Calculated properties

Within r2SCAN, tetragonal N3Ti2Y in I4/mmm (under 3 GPa) is found to have an a of 3.177 Å, a c of 13.23 Å, a volumetric mass density of 5.636 g cm⁻³, a mean nearest-neighbour (NN) spacing of 2.080 Å, a shortest Y–neighbor distance in the first coordination shell of 2.246 Å and a d_max from Y to its first coordination shell of 2.336 Å.
Within r2SCAN, D022 Al3V (uniaxial [100] strain of -1.6%) (remark: without LO-TO splitting) is found to have a highest optical phonon frequency at Γ of 409 cm^-1.